First-principles data

With RPBE, we obtain for C at the (11-22)[1-100] symmetric tilt grain boundary in hcp Ru (1.06 solute atoms per nm²) (remark: the same calculation in r2SCAN missed its lab check) a segregation energy at the most stable site, relative to the most stable site in bulk Ru (negative = bound) of -0.79 eV.